Computed values

Calculations on ZrSe2S in P21/m with HSE06 yield a calculated band gap of 1.28 eV.